Zn2GeTe4 (I-42m, #121) by HSE → calculated energy band gap 1.35 eV
Sr3Al2O6 (R3, #146) by r²SCAN → mass density 4.05 g/cm^3, energy relative to competing phases 22 meV per atom, cohesion energy 5.88 eV atom⁻¹
TiWRe (I4mm, #107) by r2SCAN+rVV10 → bulk modulus B0 262 GPa
KTP-type KSnO(AsO4) by HSE → calculated energy band gap 4.31 eV
ZrTi7Nb8Sb8O48 (P1, #1), (1-10) surface plane by r²SCAN → specific surface energy 0.85 J m⁻²
TlMgCl3 (Pnma, #62) by r2SCAN+rVV10 → mass density 4.62 g/cm^3, energy relative to competing phases 11 meV per atom, cohesion energy 3.46 eV atom⁻¹
Pt4Cu7 (P-1, #2) by r²SCAN → net magnetic moment μ 0.00 Bohr magnetons per atom
VSe (P63/mmc) by r²SCAN → formation energy from the elements -1.06 eV atom⁻¹
Ca7MgIr16O48 (P-1, #2) by r²SCAN → formation energy from the elements -1.37 eV atom⁻¹
ZrAsS (Immm, #71) by r2SCAN+rVV10 → formation energy from the elements -1.45 eV atom⁻¹
A-type Pr2O3 by r²SCAN → formation energy from the elements -3.55 eV atom⁻¹; vs experiment: formation enthalpy -1833 kJ/mol (trigonal)
KDyO2 (R-3m, #166), (10-14) surface plane by HSE06, as a correction to r2SCAN+rVV10 (remark: 4f levels left out) → ionization potential from the HSE06 hybrid functional 5.00 eV, depth of the HSE06 conduction band edge below the vacuum level at the most stable surface -0.52 eV
Ti3SnC2 (P63/mmc, #194), (0001) surface plane by DFT-LDA → work function Φ 4.95 eV
InGa3Nb12O36 (Cm, #8) by r2SCANh → formation energy from the elements -2.66 eV atom⁻¹
La3Ni3Si7 (Amm2, #38), (110) surface plane, no spin by r²SCAN → specific surface energy 1.35 J m⁻²
Ti2NbTl (P4/mmm), (001) surface by r²SCAN → r2SCAN-calculated energy of nondissociative adsorption of H2O -0.86 eV